AsH3 adsorbed on hydroxylated bixbyite In2O3(111), with 3.4 bridging OH per nm², coverage 0.56 per nm², intact by rev-vdW-DF2//r2SCAN+rVV10 (remark: not checked against measurements) → adsorption energy (negative if bound) -0.44 eV
dicobalt hexacarbonyl tert-butylacetylene adsorbed on bare RuAl(110), not dissociated, surface concentration 1.00E14 cm-2 by r2SCAN+rVV10 (remark: this method missed its lab check; partly dissociated, with a bond stretched by over 18%; at best metastable, as a reacted form is lower in r2SCAN+rVV10) → adsorption energy (negative if bound) -6.48 eV
SiBr2 adsorbate on a Mo/Si-terminated (110) slab of tetragonal MoSi2 by optB88-vdW//rev-vdW-DF2 (remark: the same calculation in rev-vdW-DF2 missed its lab check; some starts fell apart, so it may be short-lived) → adsorption energy (negative if bound) -3.01 eV, formation energy (against HBr(g), SiH4(g) and H2(g)) -3.28 eV
MoCl5 adsorbed on hydroxylated monoclinic HfO2(001), with 7.6 bridging OH per nm², coverage 0.95 per nm², intact by rev-vdW-DF2//r2SCAN+rVV10 (remark: not checked against measurements; at best metastable, as a reacted form is lower in r2SCAN+rVV10) → adsorption energy (negative if bound) -1.71 eV
RuO4 adsorbed on Ru(10-15) precovered with 14.8 H per nm², 1.35 nm² cell by optB88-vdW//rev-vdW-DF2 (remark: the same calculation in rev-vdW-DF2 missed its lab check on clean surfaces; the layer rearranges into a higher form than its reference, and a lower one may exist; the layer has a lower arrangement that the search missed) → adsorption energy (negative if bound) -4.40 eV
PtF3 adsorbed on Si-terminated PtSi(011) (axes b < a < c) precovered with 12.7 Pt per nm², 1.58 nm² cell by rev-vdW-DF2 (remark: this method missed its lab check on clean surfaces; the surface itself rearranges; a bond is so stretched that an adsorbate may be little more than its pieces; the layer rearranges into a lower form than its reference; an adsorbed state may be short-lived; the layer has a lower arrangement that the search missed; the layer is metastable) → adsorption energy (negative if bound) -3.98 eV
BH3 adsorbed on Rh(100) by optB88-vdW//rev-vdW-DF2 (remark: the same calculation in rev-vdW-DF2 missed its lab check) → adsorption energy (negative if bound) -2.55 eV
Ni(CH2CHCH2)2 on Ni/Si-terminated NiSi(111) in the presence of preadsorbed CH2CHCH2 (1.7 × 10¹⁴ cm⁻²), simulation cell of 1.16 nm² in the surface plane by optB88-vdW//rev-vdW-DF2 (remark: the same calculation in rev-vdW-DF2 missed its lab check on clean surfaces; the layer rearranges into a higher form than its reference, and a lower one may exist) → adsorption energy (negative if bound) -2.16 eV
ScBr3 adsorbed on the mixed aluminum/scandium-terminated (111) face of Al3Sc already carrying 16.4 aluminum adatoms per square nanometer, simulation cell of 1.16 nm² in the surface plane by rev-vdW-DF2 (remark: this method missed its lab check on clean surfaces; the surface itself rearranges) → adsorption energy (negative if bound) -2.94 eV, change in adsorption energy from the clean surface (positive if weaker) 0.27 eV
adsorption structure of COS on bare, non-hydroxylated m-ZrO2(-111), not dissociated, surface concentration 0.75E14 cm-2 by r2SCAN+rVV10 (remark: not checked against measurements) → adsorption energy (negative if bound) -1.41 eV
Si2Cl6 adsorbed on Si-terminated Mo3Si(110) precovered with 3.0 CO per nm², 1.35 nm² cell by RPBE//rev-vdW-DF2 (remark: the same calculation in rev-vdW-DF2 missed its lab check on clean surfaces) → adsorption energy (negative if bound) 0.44 eV
CO adsorption complex on an isolated two-dimensional MoSe2 single layer, not dissociated, surface concentration 0.66E14 cm-2 by r2SCAN+rVV10 (remark: not checked against measurements) → adsorption energy (negative if bound) -0.11 eV
I adsorbed on the Al/Rh-terminated (110) surface of RhAl with 6.9 preadsorbed Cl atoms per nm², simulation cell of 1.01 nm² in the surface plane by rev-vdW-DF2 (remark: this method missed its lab check on clean surfaces) → adsorption energy (negative if bound) -2.42 eV, change in adsorption energy from the clean surface (positive if weaker) 0.71 eV
(CH3)2NNH2 adsorbed on the Mo(110) surface precovered with 10.7 × 10^14 NH/cm², simulation cell of 1.12 nm² in the surface plane by RPBE//rev-vdW-DF2 (remark: the same calculation in rev-vdW-DF2 missed its lab check on clean surfaces) → adsorption energy (negative if bound) 0.00 eV
Zr(NEtMe)4 adsorbed on bare GaN(10-10), not dissociated, surface concentration 0.55E14 cm-2 by ωB97M-V//r2SCAN+rVV10 (remark: not checked against measurements; partly dissociated, with a bond stretched by over 18%) → adsorption energy (negative if bound) -5.02 eV
NH2 on clean Si(111)-(2×2) with adatoms and rest atoms, not dissociated, surface concentration 0.65E14 cm-2 by rev-vdW-DF2//r2SCAN+rVV10 (remark: the same calculation in r2SCAN+rVV10 missed its lab check; the gap nearly closes, so it's sensitive to the cell and method) → adsorption energy (negative if bound) -3.57 eV
SiH3(NiPr2) adsorbed on Ge(100)-(2×1), with one OH and one H on each dimer, and every OH on the same side of the row, coverage 0.78 per nm², intact by RPBE-D3//r2SCAN+rVV10 (remark: not checked against measurements; at best metastable, as a reacted form is lower in r2SCAN+rVV10) → adsorption energy (negative if bound) -0.66 eV
ZrCl4 adsorbed on bare RuO2(110), coverage 0.85 per nm², intact by vdW-DF2 (remark: the same calculation in r2SCAN+rVV10 missed its lab check; partly dissociated, with a bond stretched by over 18%) → adsorption energy (negative if bound) -2.43 eV
ZnEt2 adsorbed on bare rutile GeO2(110), coverage 0.93 per nm², intact by ωB97M-V//r2SCAN+rVV10 (remark: not checked against measurements; depends on the slab's thickness; at best metastable, as a reacted form is lower in r2SCAN+rVV10) → adsorption energy (negative if bound) -1.09 eV
NO on the Si/Ti-terminated C54 TiSi2(131) surface (a < b < c setting) by RPBE//rev-vdW-DF2 (remark: the same calculation in rev-vdW-DF2 missed its lab check) → adsorption energy (negative if bound) -2.93 eV, formation energy (against NH3(g), H2O(g) and H2(g)) 1.16 eV
atomic iodine on the (111) surface of iridium precovered with 1.9 ethylcyclopentadienyl groups per square nanometer, simulation cell of 1.61 nm² in the surface plane by optB88-vdW//rev-vdW-DF2 (remark: the same calculation in rev-vdW-DF2 missed its lab check on clean surfaces) → adsorption energy (negative if bound) -2.81 eV
Ta(NMe2)5 adsorbed on a free monolayer of WS2, not dissociated, surface concentration 0.72E14 cm-2 by ωB97M-V//r2SCAN+rVV10 (remark: not checked against measurements) → adsorption energy (negative if bound) -0.96 eV
WCl5/TiN(111) (Ti-terminated, clean), not dissociated, surface concentration 1.08E14 cm-2 by r2SCAN+rVV10 (remark: this method missed its lab check; the program warned about an electronic state; may include a change of the slab's magnetic state; the slab's magnetism is unchecked; the slab's magnetism is probably much exaggerated; at best metastable, as a reacted form is lower in r2SCAN+rVV10) → adsorption energy (negative if bound) -8.08 eV
ZrCl4 on the Co(0001) surface covered by one monolayer of H occupying fcc threefold hollows, not dissociated, surface concentration 1.19E14 cm-2 by r2SCAN+rVV10 (remark: not checked against measurements) → adsorption energy (negative if bound) -0.49 eV